According to r²SCAN, LaPt<sub>2</sub>Al<sub>9</sub> (I4<sub>1</sub>/amd) has a distance between the nearest platinum and aluminum atoms of 2.59 angstrom and a distance between the nearest lanthanum and aluminum atoms of 3.36 angstrom.